Crystal & Symmetry & Case & Theory & Remark & Result \\
\hline
amorphous In-Ga-Zn-O (In:Ga:Zn = 3:1:1) & - & H atom (of a hydroxyl; nearest O at 0.979 and 1.87 Å; its O has In at 2.12 Å (which has 5 O), In at 2.31 Å (6 O)) at interstitial H (charge +1; as a hydroxyl; nearest metals In at 2.5 Å, Ga at 2.6 Å, In at 2.7 Å, In at 2.7 Å and In at 2.8 Å) & DFT-r2SCAN & such values missed their lab check, which had only other elements; a learned potential made the glass & quadrupole coupling C_Q of ²H 0.249 MHz; field-gradient asymmetry η 0.04 \\
wurtzite cadmium sulphide & P6_3mc & Ge_S & DD-RSH-CAM & - & transition level above valence band (+4/+2) 1.18 eV; transition level below conduction band (+4/+2) 1.63 eV; transition level above valence band (0/-1) 2.12 eV; transition level below conduction band (0/-1) 0.69 eV \\
(43-73) twin in hexagonal close-packed ruthenium & - & - & RPBE & not checked against measurements; a lower structure may exist; may depend on the cell's size & work of separation 4.32 J/m² \\
reaction Mo((CH3)3CN)2(N(CH3)2)2* → Mo((CH3)3CN)2(CH3NCH2)(N(CH3)2)* + H* on Mo(110) precovered with 2.3 (CH3)3CN per nm² & - & supercell area of 1.75 nm² & RPBE//rev-vdW-DF2 & the reactant is unbound in this method, so this means little & activation barrier from the adsorbed reactant 0.55 eV \\